DFT results

diamond-cubic Ge (Fd-3m), (110) surface, 4.1 Å film, hydrogen-capped by GGA-PBE => CBM depth below vacuum 3.23 eV
yttrium niobate (P2/c), neutral point defect H_i, 24-atom supercell, referenced to the pure elements by GGA-PBEsol => energy of formation 1.61 eV
ordered Hf0.5Zr0.5Se2 (P21/m), atomically thin sheet, 1 layer thick by LDA => cleavage energy 0.32 J/m2
PtBaSi3 (I4mm), point defect Fe_Pt, 1 of 5 replaced by GGA-PBEsol => unit-cell parameter a 4.348 angstrom, c lattice constant 9.993 angstrom, ⟨dNN⟩ (dopant site, 5-fold coordination) 2.295 angstrom, per-atom volume change ΔV/V0 -1.481 %
AlMn2As (P21), (100) facet, 9.4 Å thick layer by GGA-PBE => magnetic moment per atom 1.09 μ_B/atom
NiSb3 (Im-3), Fe substituting for Ni, 25% Fe by WC => DOS near EF (about ±0.4 eV) 0.410 states/eV per atom
Ni2Pd (P-3m1), neutral point defect Vac_Ni, 27-atom simulation cell by GGA-PBEsol => DOS near EF (about ±0.4 eV) 1.497 states/eV per atom, spin polarisation near the Fermi level -61.43 %, net spin magnetization integrated over the cell 14.24 Bohr magnetons, largest single-site spin moment (m_max) 0.782 Bohr magnetons
NbTi2N3 (P-3m1), (10-10) facet, 5.2 Å thick layer by LDA => DOS near EF (about ±0.2 eV) 0.630 states/eV per atom
Zr3HfC3N (R3m), point defect W_Hf, 1 of 4 replaced by GGA-PBEsol => DOS near EF (about ±0.4 eV) 0.233 states/eV per atom
vanadium dioxide(R), (100) facet, 6.8 Å thick layer by GGA-PBE => DOS near EF (about ±0.2 eV) 0.387 states/eV per atom, spin polarisation near the Fermi level 96.95 %, largest single-site spin moment (m_max) 1.441 Bohr magnetons
PtBaP (P213), point defect Te_P, 1 of 8 replaced by GGA-PBE => DOS near EF (about ±0.4 eV) 0.416 states/eV per atom
ordered WS0.25Se1.75 (P3m1), point defect Mo_W (site 3 of 4), 1 of 12 replaced by MACE-MPA-0+D3(BJ) (machine-learned potential) => ΔE_sub -0.25 eV